First-principles data

- the reaction H2* + F* → HF* + H* on Ru(0001) precovered with 11.8 F per nm², 1.02 nm² cell: harmonic transition-state theory on RPBE//rev-vdW-DF2 log10 of the forward rate constant in s⁻¹ at 200 °C, per site at unit coverages -1.5, log10 of the forward rate constant in s⁻¹ at 300 °C, per site at unit coverages 0.4, log10 of the forward rate constant in s⁻¹ at 400 °C, per site at unit coverages 1.7
- reaction of adsorbed H2O with adsorbed F to give adsorbed HF and adsorbed OH on Ir(211) pre-covered with 12.8 F atoms per nm², 1.09 nm² cell: harmonic transition-state theory on rev-vdW-DF2 (remark: this method missed its lab check on clean surfaces' barriers; the layer rearranges into a higher form than its reference, and a lower one may exist) log10 of the forward rate constant in s⁻¹ at 200 °C, per site at unit coverages 6.8, log10 of the forward rate constant in s⁻¹ at 300 °C, per site at unit coverages 7.9, log10 of the forward rate constant in s⁻¹ at 400 °C, per site at unit coverages 8.7
- reaction Rh(acac)(CO)2* + H* → Rh(CO)2* + Hacac* on Rh(211) precovered with 11.2 H per nm², 1.78 nm² cell, Hacac: acetylacetone (enol), acac: acetylacetonate: harmonic transition-state theory on r2SCAN+rVV10//rev-vdW-DF2 (remark: the same calculation in rev-vdW-DF2 missed its lab check on clean surfaces' barriers; the barrier may be too low, as DFT didn't follow the whole path; DFT didn't follow the whole path; the slab's lower magnetic state isn't used; may be too fast, as any rise to the separated fragments isn't counted) log10 of the forward rate constant in s⁻¹ at 200 °C, per site at unit coverages 7.8, log10 of the forward rate constant in s⁻¹ at 300 °C, per site at unit coverages 8.8, log10 of the forward rate constant in s⁻¹ at 400 °C, per site at unit coverages 9.5
- conversion of adsorbed Mo(acac)3 into adsorbed Mo(CH3C(O)CC(CH3)O)(acac)2 plus adsorbed H on Mo(110) covered beforehand with 24.0 B per nm², 1.75 nm² cell, acac: acetylacetonate: harmonic transition-state theory on r2SCAN+rVV10//rev-vdW-DF2 (remark: the same calculation in rev-vdW-DF2 missed its lab check on clean surfaces' barriers; the search may have missed a lower arrangement of the layer; may be too fast, as any rise to the separated fragments isn't counted) log10(k_f/s⁻¹) at 200 °C 3.9, log10(k_f/s⁻¹) at 300 °C 5.5, log10(k_f/s⁻¹) at 400 °C 6.7, log₁₀ of the surface reaction probability per collision from the gas phase at 300 °C -1.4
- *CH3NH2 → *CH2NH2 + *H on NiAl(100) (Al-terminated): harmonic transition-state theory on rev-vdW-DF2 (remark: this method missed its lab check on barriers) log10(k_f/s⁻¹) at 200 °C 1.2, log10(k_f/s⁻¹) at 300 °C 3.1, log10(k_f/s⁻¹) at 400 °C 4.4, log10 k_b (s⁻¹ per site, unit coverages) at 300 °C -2.5, log₁₀ of the surface reaction probability per collision from the gas phase at 300 °C -1.4
- AlI–H bond-breaking step AlHI* → AlI* + H* on Al-terminated D023-ZrAl3(110): harmonic transition-state theory on rev-vdW-DF2 (remark: this method missed its lab check on barriers) log10(k_f/s⁻¹) at 200 °C 10.8, log10(k_f/s⁻¹) at 300 °C 11.3, log10(k_f/s⁻¹) at 400 °C 11.6, log10 k_b (s⁻¹ per site, unit coverages) at 300 °C 11.7
- reaction Al(N(CH3)2)I* → AlI* + N(CH3)2* on Al/Cu-terminated θ-CuAl2(101): harmonic transition-state theory on optB88-vdW//rev-vdW-DF2 (remark: the same calculation in rev-vdW-DF2 missed its lab check on barriers) log10(k_f/s⁻¹) at 200 °C 6.2, log10(k_f/s⁻¹) at 300 °C 7.4, log10(k_f/s⁻¹) at 400 °C 8.3, log10 k_b (s⁻¹ per site, unit coverages) at 300 °C 9.1
- the reaction MoO2Cl2* + SiI3* → MoO2Cl* + SiClI3* on Si-terminated hexagonal MoSi2(10-11): harmonic transition-state theory on r2SCAN+rVV10//rev-vdW-DF2 (remark: the same calculation in rev-vdW-DF2 missed its lab check on barriers; the surface itself rearranges; an adsorbate has partly split; a lower path, on which other bonds change too, may exist) log10 of the forward rate constant in s⁻¹ at 200 °C, per site at unit coverages -14.7, log10 of the forward rate constant in s⁻¹ at 300 °C, per site at unit coverages -9.8, log10 of the forward rate constant in s⁻¹ at 400 °C, per site at unit coverages -6.4